When CoPt6Sn (P4/mmm, no. 123) is calculated with DFT-r2SCAN, the mean density of states in a window of roughly ±0.4 eV centred on EF is 0.674 states/eV per atom and the maximum local spin moment is 2.422 μ_B.
When Y6Ag4AlGa (C2/m, no. 12) is calculated with DFT-HSE06, the mean density of states in a window of roughly ±0.4 eV centred on EF is 0.592 states/eV per atom and the mixing enthalpy with respect to P-3m1 Y3Ag2Al and P-3m1 Y3Ag2Ga is -0.078 meV/atom.
We ran DFT-HSE06 on In substituting for Mo in W2MoAl3N6 (P3m1) (1 in 4) (remark: doubtful: the cells may differ in a second way, such as a distortion that only some of them made, so their differences needn't come from the stated change) and found that its mean density of states in a window of roughly ±0.4 eV centred on EF is 0.158 states/eV per atom, its spin polarization near the Fermi level is -20.70 %, its total spin moment ms of the cell is 3.747 μ_B and its maximum local spin moment is 0.441 μ_B.
We ran DFT-r2SCAN on neutral H(i) in LaNi6Si4 (P-6m2, no. 187) (33-atom cell) and found that its mean density of states in a window of roughly ±0.4 eV centred on EF is 0.529 states/eV per atom.
We ran DFT-PBEsol on neutral Sr(i) in SrRh6GeAs3 (P-6m2, no. 187) (33-atom cell) and found that its mean density of states in a window of roughly ±0.4 eV centred on EF is 0.446 states/eV per atom.
We ran vdW-DF2 on Sr2CaPd4Sb3 (C222, no. 21) and found that its mean density of states in a window of roughly ±0.4 eV centred on EF is 0.461 states/eV per atom.
We ran r2SCAN+D3(BJ)+SOC on Pd3AuP8 (R-3, no. 148) and found that its mean density of states in a window of roughly ±0.4 eV centred on EF is 0.352 states/eV per atom.
We ran DFT-PBEsol on Re(W) in WTi3C4 (I4/mmm, no. 139) (1 in 4) and found that its mean density of states in a window of roughly ±0.4 eV centred on EF is 0.287 states/eV per atom.
When Ga(Ge) (site 1 of 3) in Y2Ni3TiGe4 (C222, no. 21) (1 in 12) is calculated with DFT-HSE06, the mean density of states in a window of roughly ±0.4 eV centred on EF is 0.327 states/eV per atom.
We ran r2SCAN+D3(BJ)-ATM on HfTiGa4Al6 (I-42m, no. 121) and found that its mean density of states in a window of roughly ±0.4 eV centred on EF is 0.382 states/eV per atom.
We ran OFR2 on neutral Va(Pt) (site 2 of 4) in Hf2TaPt9 (P4/mmm, no. 123) (24-atom cell) and found that its mean density of states in a window of roughly ±0.4 eV centred on EF is 0.604 states/eV per atom.
When Al(Ga) in CoGaSn (F-43m, no. 216) (1 in 8) is calculated with DFT-r2SCAN, the mean density of states in a window of roughly ±0.4 eV centred on EF is 0.679 states/eV per atom.